| Compound | Symmetry | Theory | Result |
|---|---|---|---|
| triclinic Ti5Ta4W2 | P-1 | r²SCAN | Ti 3d PDOS at EF (states/eV/Ti atom) 1.28; Ta 5d PDOS at EF (states/eV/Ta atom) 0.93; W 5d PDOS at EF (states/eV/W atom) 0.61 |
| tetragonal Zr2Ti5Ni2Zn | P4/mbm | r²SCAN | Zr 4d PDOS at EF (states/eV/Zr atom) 1.08; Ti 3d PDOS at EF (states/eV/Ti atom) 1.02; Ni 3d PDOS at EF (states/eV/Ni atom) 0.29; Zn 3d PDOS at EF (states/eV/Zn atom) 0.014 |
| orthorhombic CeScSi3 | Cmcm | r²SCAN | Ce 5d PDOS at EF (states/eV/Ce atom) 0.38; Ce 4f PDOS at EF (states/eV/Ce atom) 1.50; Sc 3d PDOS at EF (states/eV/Sc atom) 0.73; Si 3p PDOS at EF (states/eV/Si atom) 0.17 |
| tetragonal ScCoIrB2 | I-4m2 | r²SCAN | Sc 3d PDOS at EF (states/eV/Sc atom) 0.48; Co 3d PDOS at EF (states/eV/Co atom) 0.59; Ir 5d PDOS at EF (states/eV/Ir atom) 0.30; B 2p PDOS at EF (states/eV/B atom) 0.15 |
| monoclinic Co4AmO8 | C2/m | r2SCAN+U | Co 3d PDOS at EF (states/eV/Co atom) 0.35; Am 6d PDOS at EF (states/eV/Am atom) 0.016; Am 5f PDOS at EF (states/eV/Am atom) 1.27; O 2p PDOS at EF (states/eV/O atom) 0.19 |
| monoclinic Co4Al13 | C2/m | r²SCAN | Co 3d PDOS at EF (states/eV/Co atom) 0.36; Al 3p PDOS at EF (states/eV/Al atom) 0.13 |
| monoclinic Y6As5 | C2/m | r2SCAN+rVV10 | Y 4d PDOS at EF (states/eV/Y atom) 0.39; As 4s PDOS at EF (states/eV/As atom) 0.001; As 4p PDOS at EF (states/eV/As atom) 0.041 |
| Ti6Zn5Ga | Cmmm | r²SCAN | Ti 3d PDOS at EF (states/eV/Ti atom) 1.08; Zn 3d PDOS at EF (states/eV/Zn atom) 0.016; Ga 4s PDOS at EF (states/eV/Ga atom) 0.010; Ga 4p PDOS at EF (states/eV/Ga atom) 0.17 |
| orthorhombic Cu8Au4Ge | Pmm2 | r²SCAN | Cu 3d PDOS at EF (states/eV/Cu atom) 0.11; Au 5d PDOS at EF (states/eV/Au atom) 0.087; Ge 4s PDOS at EF (states/eV/Ge atom) 0.088; Ge 4p PDOS at EF (states/eV/Ge atom) 0.61 |
| TiNb2Pd | F-43m | r²SCAN | Ti 3d PDOS at EF (states/eV/Ti atom) 0.52; Nb 4d PDOS at EF (states/eV/Nb atom) 0.48; Pd 4d PDOS at EF (states/eV/Pd atom) 0.31 |
| hexagonal Zr10Ga3Sb3 | P-62m | r²SCAN | Zr 4d PDOS at EF (states/eV/Zr atom) 0.66; Ga 4s PDOS at EF (states/eV/Ga atom) 0.006; Ga 4p PDOS at EF (states/eV/Ga atom) 0.098; Sb 5s PDOS at EF (states/eV/Sb atom) 0.005; Sb 5p PDOS at EF (states/eV/Sb atom) 0.064 |
| hexagonal Sc3CuAl3Ge2 | P-62m | r²SCAN | Sc 3d PDOS at EF (states/eV/Sc atom) 0.73; Cu 3d PDOS at EF (states/eV/Cu atom) 0.14; Al 3p PDOS at EF (states/eV/Al atom) 0.21; Ge 4s PDOS at EF (states/eV/Ge atom) 0.020; Ge 4p PDOS at EF (states/eV/Ge atom) 0.22 |
| monoclinic Ba6Pt2AsI3 | C2/m | r2SCAN+rVV10 | Ba 5d PDOS at EF (states/eV/Ba atom) 0.90; Pt 5d PDOS at EF (states/eV/Pt atom) 0.031; As 4s PDOS at EF (states/eV/As atom) 0.017; As 4p PDOS at EF (states/eV/As atom) 0.32; I 5p PDOS at EF (states/eV/I atom) 0.056 |
| tetragonal BaAg2SnAs | I4mm | r2SCAN+rVV10 | Ba 5d PDOS at EF (states/eV/Ba atom) 0.24; Ag 4d PDOS at EF (states/eV/Ag atom) 0.055; Sn 5s PDOS at EF (states/eV/Sn atom) 0.029; Sn 5p PDOS at EF (states/eV/Sn atom) 0.54; As 4s PDOS at EF (states/eV/As atom) 0.023; As 4p PDOS at EF (states/eV/As atom) 0.20 |
| orthorhombic La2IrPtZn4 | Amm2 | r²SCAN | La 5d PDOS at EF (states/eV/La atom) 0.68; La 4f PDOS at EF (states/eV/La atom) 0.11; Ir 5d PDOS at EF (states/eV/Ir atom) 0.37; Pt 5d PDOS at EF (states/eV/Pt atom) 0.13; Zn 3d PDOS at EF (states/eV/Zn atom) 0.009 |
| tetragonal Ti5Te4 | I4/m | r²SCAN | Ti 3d PDOS at EF (states/eV/Ti atom) 0.78; Te 5s PDOS at EF (states/eV/Te atom) 0.005; Te 5p PDOS at EF (states/eV/Te atom) 0.12 |
| RbV3F9 | P6/mmm | r2SCAN+U | V 3d PDOS at EF (states/eV/V atom) 1.07; F 2p PDOS at EF (states/eV/F atom) 0.042 |
| tetragonal TiVAu | P4/nmm | r²SCAN | Ti 3d PDOS at EF (states/eV/Ti atom) 1.43; V 3d PDOS at EF (states/eV/V atom) 1.08; Au 5d PDOS at EF (states/eV/Au atom) 0.098 |
| hexagonal NdCo3Ga2 | P6/mmm | r²SCAN | Nd 5d PDOS at EF (states/eV/Nd atom) 0.39; Co 3d PDOS at EF (states/eV/Co atom) 0.81; Ga 4s PDOS at EF (states/eV/Ga atom) 0.022; Ga 4p PDOS at EF (states/eV/Ga atom) 0.27 |
| orthorhombic MnAu4 | Immm | r²SCAN | Mn 3d PDOS at EF (states/eV/Mn atom) 0.18; Au 5d PDOS at EF (states/eV/Au atom) 0.060 |
| orthorhombic Ba13Sr3 | Amm2 | r²SCAN | Ba 5d PDOS at EF (states/eV/Ba atom) 0.33; Sr 4d PDOS at EF (states/eV/Sr atom) 0.25 |
| tetragonal CeZnGeO | P4/nmm | r²SCAN | Ce 5d PDOS at EF (states/eV/Ce atom) 0.027; Ce 4f PDOS at EF (states/eV/Ce atom) 1.08; Zn 3d PDOS at EF (states/eV/Zn atom) 0.003; Ge 4s PDOS at EF (states/eV/Ge atom) 0.015; Ge 4p PDOS at EF (states/eV/Ge atom) 0.089; O 2p PDOS at EF (states/eV/O atom) 0.023 |
| tetragonal HfMnNiAl5 | I4mm | r²SCAN | Hf 5d PDOS at EF (states/eV/Hf atom) 0.67; Mn 3d PDOS at EF (states/eV/Mn atom) 1.62; Ni 3d PDOS at EF (states/eV/Ni atom) 0.73; Al 3p PDOS at EF (states/eV/Al atom) 0.21 |
| PdAg | Pmmn | r²SCAN | Pd 4d PDOS at EF (states/eV/Pd atom) 0.45; Ag 4d PDOS at EF (states/eV/Ag atom) 0.043 |
| Cs2BaInBi2 | Pmc21 | r2SCAN+rVV10 | Ba 5d PDOS at EF (states/eV/Ba atom) 0.12; In 5s PDOS at EF (states/eV/In atom) 0.19; In 5p PDOS at EF (states/eV/In atom) 0.16; Bi 6s PDOS at EF (states/eV/Bi atom) 0.019; Bi 6p PDOS at EF (states/eV/Bi atom) 0.18 |
| orthorhombic Hf3Ir5 | Cmmm | r²SCAN | Hf 5d PDOS at EF (states/eV/Hf atom) 0.23; Ir 5d PDOS at EF (states/eV/Ir atom) 0.46 |
| tetragonal SrCo2Zn9 | I4_1/amd | r²SCAN | Sr 4d PDOS at EF (states/eV/Sr atom) 0.60; Co 3d PDOS at EF (states/eV/Co atom) 1.03; Zn 3d PDOS at EF (states/eV/Zn atom) 0.010 |
| Mg3Ga6Al | Immm | r²SCAN | Ga 4s PDOS at EF (states/eV/Ga atom) 0.092; Ga 4p PDOS at EF (states/eV/Ga atom) 0.30; Al 3p PDOS at EF (states/eV/Al atom) 0.27 |
| orthorhombic Y3Zn8Ga3 | Immm | r²SCAN | Y 4d PDOS at EF (states/eV/Y atom) 0.84; Zn 3d PDOS at EF (states/eV/Zn atom) 0.011; Ga 4s PDOS at EF (states/eV/Ga atom) 0.039; Ga 4p PDOS at EF (states/eV/Ga atom) 0.25 |
| trigonal CuTe2 | P-3m1 | r2SCAN+rVV10 | Cu 3d PDOS at EF (states/eV/Cu atom) 0.19; Te 5s PDOS at EF (states/eV/Te atom) 0.022; Te 5p PDOS at EF (states/eV/Te atom) 0.58 |
| rhombohedral Ni3Cr2V(PO4)6 | R3 | r2SCAN+U | Ni 3d PDOS at EF (states/eV/Ni atom) 0.71; Cr 3d PDOS at EF (states/eV/Cr atom) 0.12; V 3d PDOS at EF (states/eV/V atom) 0.027; P 3p PDOS at EF (states/eV/P atom) 0.006; O 2p PDOS at EF (states/eV/O atom) 0.24 |
| Sr6In5Sn | Cmmm | r²SCAN | Sr 4d PDOS at EF (states/eV/Sr atom) 0.37; In 5s PDOS at EF (states/eV/In atom) 0.054; In 5p PDOS at EF (states/eV/In atom) 0.61; Sn 5s PDOS at EF (states/eV/Sn atom) 0.032; Sn 5p PDOS at EF (states/eV/Sn atom) 0.66 |